spinel ZnIn2O4 was studied in DFT-HSE06, where its E_f equals -1.6 eV/atom.

HgCd3Sb4AsP3 (space group P2_1, no. 4) was studied in DFT-HSE06, where its E_f equals 0.0 eV/atom.